interstitial H in the Si₄O₅N₂/Si(001) interface region, bonded to 2 Si (charge +1) or 1 Si (charge -1), 2.5 Å into Si from interface 2 / DFT-HSE06 (remark: one site in one model; its depth differs with its charge) / net spin moment (charge state -1): 0.00 μB / length of the H atom's shortest bond, to Si (charge state -1): 1.567 Å / intrinsic atomic orbital (IAO) charge of the H atom (charge state -1): -0.19 e
surface reaction CH₃NH_ads → CH₃_ads + NH_ads at the Hf/N-terminated (100) surface of HfN / rev-vdW-DF2 (remark: the program warned about an electronic state) / C-N distance in the transition state (breaking bond): 2.07 Å / magnitude of the transition state's imaginary frequency (rigid slab): 528 cm-1 / net Bader charge on the adsorbate in the transition state: -1.02 e / zero-point correction to the forward barrier: -0.17 eV
low-density amorphous InGaZnO₄ (5.53 g/cm³), O atom (bonded to 1 Ga and 2 Zn; 2.63 Å from the defect) at interstitial H (charge -1; as H on metal; nearest metals In at 1.9 Å, In at 2.0 Å, Zn at 2.2 Å, Ga at 3.2 Å and Zn at 3.3 Å) / HSE06 on r²SCAN geometries (remark: such values missed their lab check; a learned potential made the glass; usually not the lowest form at this charge) / quadrupole coupling C_Q of ¹⁷O: 4.86 MHz
Ni₂Al₃ (P-3m1, #164), Cu interstitial (Cuᵢ) / DFT-r2SCAN / relaxation volume (180-site supercell): 4.2 Å³ / distance from the defect atom to the nearest Al atom: 2.51 Å / Bader charge of the Cu defect atom: -1.04 e
Pca2_1 HfO₂:Si with 3.12% Si on the cation sublattice and 1.56% uncompensated O vacancies on the O sublattice, no applied stress, one quasirandom Hf₃₁SiO₆₃ supercell, single-domain homogeneous reversal by way of the T phase (P4_2/nmc) / HSE06 on r²SCAN+rVV10 geometries (remark: not checked against measurements) / switching barrier: 46.7 meV per formula unit
Ta self-diffusion along the Σ5 (310)[001] symmetric tilt grain boundary in bcc Ta / DFT-r2SCAN (remark: this method missed its lab check) / formation energy of the Ta vacancy: 1.10 eV / formation energy of the Ta self-interstitial: 0.94 eV
cubic ceria, Ta atom occupying a Ce lattice site (TaCe), using elemental reference phases for the atomic chemical potentials / rev-vdW-DF2 with HSE06 band edges (remark: not checked against measurements) / formation energy with Fermi level in mid gap: 1.52 eV / most stable charge with Fermi level in mid gap: 1 e
non-crystalline Si₃N₄ with 4.3 surface NH₂ and 4.3 surface NH per square nanometer, reaction [C2H3O2]* + MoO2Br2 → Br* + [C2H3O2]MoO2Br at a full inhibitor layer of acetic acid (bound by AcOH + NH2* → C2H3O2* + NH3; 4.3 per nm²), 1.16 nm² supercell / rev-vdW-DF2//r²SCAN+rVV10 (remark: not checked against measurements; its edge-sharing tetrahedra may be unusually reactive; one patch of a glass that a learned potential made; the separated products may be too high; the slab has a lower form) / reaction energy (from the separated reactants to the separated products): 0.55 eV
Si–N bond cleavage in SiH(NH₂)₂-NHSiH₃ (a cluster model of H-rich nitride or polysilazane) by HF₂⁻ in aqueous solution, 3 extra explicit H2O, [etchant] = 1 M, associative pathway / DLPNO-CCSD(T)/CBS//B3LYP-D4 plus ωB97M-V/SMD solvation (remark: this method missed its lab check) / Gibbs energy of the reactant complex relative to the separated reactants (25 °C): 29.2 kJ/mol / Gibbs energy of the first transition state relative to the separated reactants (Si-F forms, 25 °C): 40.7 kJ/mol / Gibbs energy of the first intermediate relative to the separated reactants (adduct, 25 °C): -37.0 kJ/mol / Gibbs energy of the second transition state relative to the separated reactants (Si-F forms, 25 °C): 33.2 kJ/mol / Gibbs energy of the second intermediate relative to the separated reactants (adduct, 25 °C): 6.1 kJ/mol / Gibbs energy of the third transition state relative to the separated reactants (H transfer, 25 °C): 27.0 kJ/mol
a-InGaZnO (In:Ga:Zn = 3:1:1), Zn atom (bonded to 4 O; 2.78 Å from the defect) at interstitial H (charge -1; as a hydroxyl; nearest metals In at 2.5 Å, In at 2.6 Å, In at 2.7 Å, Zn at 2.8 Å and In at 2.8 Å) / LAK on r²SCAN geometries (remark: such values missed their lab check; a learned potential made the glass; metals trap two of the electrons, and in HSE06 such forms are almost never as stable as charge +1; includes a lasting rearrangement of the glass) / quadrupole coupling C_Q of ⁶⁷Zn: 31.2 MHz
(Ga,Ta)-codoped Hf₀.₅Zr₀.₅O₂ in the non-polar Pbcn phase, with Ga on 12.5% and Ta on 12.5% of cation sites, zero stress, one Hf₁₂Zr₁₂Ga₄Ta₄O₆₄ special quasirandom structure (SQS) / r²SCAN+rVV10 / mean Bader charge of Ga: 2.04 e / mean Bader charge of Hf: 2.73 e / mean Bader charge of Zr: 2.70 e / mean Bader charge of Ta: 3.04 e / mean Bader charge of O: -1.34 e
a rearranged form of amorphous SiO2 with F, after adsorbing 5.5 HF per nm², 1.45 nm² cell / r²SCAN+rVV10 (remark: a rebuilt layer, which a real surface needn't reach; from a provisional projection; one patch of a glass that a learned potential made) / mean ICOHP of the intact back bonds to Si before the modification (surface O bonded to 1 H of the added atoms): -9.03 eV / mean ICOHP of the intact back bonds to Si after the modification (surface O bonded to 1 H of the added atoms): -9.76 eV
β-palladium(II) chloride / r²SCAN+rVV10//rev-vdW-DF2 (remark: not checked against measurements; counts from a falsely ferromagnetic state of an element; has imaginary modes) / harmonic free energy of formation at 200 °C (from solid Pd and Cl2 gas at 1 bar): -0.429 eV/atom / harmonic free energy of formation at 300 °C (from solid Pd and Cl2 gas at 1 bar): -0.375 eV/atom / harmonic free energy of formation at 400 °C (from solid Pd and Cl2 gas at 1 bar): -0.321 eV/atom
Sb_P in free-standing monolayer phosphorene / DFT-HSE06 (remark: not checked against measurements) / formation energy when neutral (from solid Sb and black P): 0.43 eV / formation energy when neutral (with P from the monolayer itself and the rest from the elements): 0.43 eV
Gd/Si co-doped ZrO₂ (6.25/3.12 cat.%, antipolar o-phase, Pbca) with 1.56% of its O sites vacant for charge balance, zero stress, one Zr₂₉Gd₂SiO₆₃ special quasirandom structure (SQS) / HSE06 on r²SCAN+rVV10 geometries (remark: not checked against measurements; 4f levels left out) / calculated band gap (counting any defect levels): 5.37 eV
free pair of neutral sodium and lead atoms, most stable electronic state found, E = 0 for the dissociated atoms / scalar-relativistic Hartree-Fock (remark: not checked against measurements) / interaction energy (0.25 Å apart): 8617.8 eV / interaction energy (0.3 Å apart): 5546.8 eV / interaction energy (0.35 Å apart): 3753.1 eV / interaction energy (0.4 Å apart): 2635.7 eV / interaction energy (0.45 Å apart): 1894.3 eV / interaction energy (0.5 Å apart): 1382.9 eV
a free-standing (111) film of 3 cation layers cut from monoclinic (P21/c) HfO2, with 4 × (O replaced by 2 F) on each face per 49 Å² cell / LDA on r²SCAN+rVV10 geometries (remark: not checked against measurements) / surface energy (mean of both faces, relative to the crystal and free HF and H2O at 0 K): -0.81 J/m2 / energy relative to the bulk monoclinic (P21/c) phase and free HF and H2O at 0 K: -406.8 meV per cation / energy change from the bare film (per O replaced by 2 F, taking up HF and giving off H2O, negative if favorable): -1.843 eV / magnitude of the difference between its faces' vacuum levels: 0.00 eV
an isolated pair of neutral S and Ge atoms, lowest electronic state found, relative to the separate atoms / scalar-relativistic PBE0 (remark: not checked against measurements) / interaction energy (1.1 Å apart): 50.12 eV / interaction energy (1.2 Å apart): 30.95 eV / interaction energy (1.3 Å apart): 17.70 eV / interaction energy (1.4 Å apart): 8.700 eV / interaction energy (1.5 Å apart): 2.741 eV / interaction energy (1.6 Å apart): -1.082 eV
one Ga atom on suspended single-layer 1H-WS₂ with two vertically aligned S vacancies, one per face, where the atom settles on the sheet / r²SCAN+rVV10 (remark: this method missed its lab check) / distance from the sheet's mid-plane: 2.71 Å
H adsorbed on clean Ni(111), coverage 4.8 nm⁻², reaction 1/2 H2(g) → H(surface), 0.62 nm² surface cell / rev-vdW-DF2//r²SCAN+rVV10 (remark: r2SCAN+rVV10 missed its lab check; its electronic state is in doubt) / mean reaction energy (from zero up to this coverage): -0.54 eV / mean reaction energy (from 1.6 per nm² up to this coverage): -0.54 eV
Σ5 (001) twist grain boundary in rock-salt TiC / PBEsol + Landauer transport (remark: the same calculation in r2SCAN missed its lab check on pure metals' clean boundaries) / specific resistance: 29.6 fΩ m² / mean electron reflection probability: 90.0 % / Landauer conductance per area: 0.03041 ×10¹⁵ S/m²
Wulff-shaped particle of cubic P-43m ZrO2, bare, from bulk and surface energies alone / PBEsol on r²SCAN+rVV10 geometries (remark: the same calculation in r2SCAN+rVV10 missed its lab check; rests on films that keep their phase only while their symmetry is held; rough under about 2 nm) / equivalent sphere diameter below which it is more stable than the monoclinic (P21/c) phase (at that phase's density): 0.72 nm
sinoite (disilicon dinitride oxide), vacancy-N pair (VO–NO), charge +1, atom: Si with 4 N at 1.61 to 1.79 Å, 1.6 Å from the defect / DFT-r2SCAN / Bader charge of Si (ground state): 3.08 e / change in the Bader charge of Si (from the perfect crystal): -0.05 e
adsorbed CH₃CH₂CH₃ on the Si termination of C49-TiSi₂(021) (indexed with a < c < b) / optB88-vdW//rev-vdW-DF2 (remark: the same calculation in rev-vdW-DF2 missed its lab check) / adsorption energy (negative if bound): -0.35 eV / formation energy (against CH4(g) and H2(g)): 0.98 eV
clean Ru(0001) surface, reaction nPrCOOH → C4H7O2* + H* (by C-H scission; nPrCOOH = butanoic acid), 1.01 nm² periodic slab, gas held at 10 Pa / transition-state theory on r²SCAN+rVV10 (remark: this method missed its lab check on sticking probabilities; assumes that the H is carried off) / log10 of the net rate per site in s⁻¹, ignoring competing reactions (150 °C): 4.4 / log10 of the net rate per site in s⁻¹, ignoring competing reactions (250 °C): 4.4 / log10 of the net rate per site in s⁻¹, ignoring competing reactions (350 °C): 4.4 / log10 of the net rate per site in s⁻¹, ignoring competing reactions (450 °C): 4.3
a-InGaZnO (In:Ga:Zn = 2:1:1), In atom (bonded to 5 O at 2.02 to 2.27 Å), quenched sample no. 4, free of defects / r²SCAN with semicore states (remark: such values missed their lab check, which had only other elements; a learned potential made the glass) / quadrupole coupling C_Q of ¹¹⁵In: -203 MHz
ligand dissociation MoO₂(acac)* → acac* + MoO₂* on the (111) facet of Mo, acac: acetylacetonate / RPBE//rev-vdW-DF2 (remark: this method puts whole depositions too far uphill) / reaction energy (each species adsorbed separately): -0.68 eV
EtSH adsorbed on fluorinated β-Ga2O3(010), with 2.9 terminal F and 8.7 bridging F per nm², associative (non-dissociative) adsorption at 0.73 nm⁻² / ωB97M-V//r²SCAN+rVV10 (remark: not checked against measurements; the surface is metastable, as it has a lower form; a bond of the surface opens) / adsorption energy (negative if bound): -1.60 eV
freestanding 1T-SnS₂ monolayer with one K adatom / DFT-HSE06 (remark: a carrier spreads over the cell; such sites, shapes and spins missed their lab check) / net spin moment (charge 0): 1 μB / distance from the K atom to its nearest neighbour, S (charge 0): 3.18 Å / height of the K atom above the sheet's outer atomic plane (charge 0): 2.40 Å / Bader charge of the K atom (charge 0): 0.91 e
surface dissociation step CH₃C(CH)CH₂* + * → CH₂C(CH)CH₂* + H* on Al/Ir-terminated IrAl(110) / harmonic transition-state theory on r²SCAN+rVV10//rev-vdW-DF2 (remark: the same calculation in rev-vdW-DF2 missed its lab check on barriers) / log10 of the forward rate constant in s⁻¹ (200 °C): 4.7 / log10 of the forward rate constant in s⁻¹ (300 °C): 6.0 / log10 of the forward rate constant in s⁻¹ (400 °C): 7.0 / log10 of the backward rate constant in s⁻¹ (300 °C, per site at unit coverages): 7.3
an isolated pair of neutral Ca and Fe atoms, lowest electronic state found, relative to the separate atoms / scalar-relativistic r²SCAN (remark: not checked against measurements) / interaction energy (0.5 Å apart): 990.4 eV / interaction energy (0.6 Å apart): 529.8 eV / interaction energy (0.7 Å apart): 285.3 eV / interaction energy (0.8 Å apart): 161.8 eV / interaction energy (0.9 Å apart): 95.97 eV / interaction energy (1 Å apart): 58.53 eV
C15 LuRh₂, r2SCAN-optimized geometry / r²SCAN + Boltzmann transport with a constant mean free path (remark: not checked against measurements) / transverse orbital magnetoresistance Δρ/ρ (averaged over three axes, with field times mean free path at 100 T nm): 2.7 % / transverse orbital magnetoresistance Δρ/ρ (averaged over three axes, with field times mean free path at 1000 T nm): 63 % / longitudinal orbital magnetoresistance Δρ/ρ (averaged over three axes, with field times mean free path at 100 T nm): 0.87 % / longitudinal orbital magnetoresistance Δρ/ρ (averaged over three axes, with field times mean free path at 1000 T nm): 14 %